First-principles data

According to r2SCAN meta-GGA, Sc on Al's site at the threading mixed (a+c) dislocation in AlN in P63mc (Burgers vector 1/3⟨11-23⟩, line along [0001], glide plane (1-100), lowest core structure found, one defect per 10.0 Å of line) has a dNN(Sc) at the dislocation core, q = 0 of 2.10 Å, a Löwdin charge on Sc at the dislocation core in charge state 0 of 1.26 e, a distance of the lowest-energy site from the dislocation core centre, charge state 0 of 3.8 Å and an excess Voronoi volume, in the undecorated dislocation core, of the lowest-energy site for defect charge 0 of 15.1 %.
According to r2SCAN meta-GGA, Sc_Si at the Si core of the basal-plane 90° Shockley partial dislocation in SiC in P63mc (4H polytype, Burgers vector 1/3⟨1-100⟩, line along ⟨11-20⟩, glide plane (0001), core structure: glide set, with the double-period reconstruction, one defect per 12.3 Å of line) has a distance between scandium and its closest atom in the bulk, charge -1 of 2.11 Å and a Löwdin atomic charge on Sc in the bulk (q = -1) of 1.06 e.